Simulation summary

NbNi (P4/nmm) by r2SCAN meta-GGA => lowest optical phonon at the zone centre (negative if imaginary) 162.6 cm⁻¹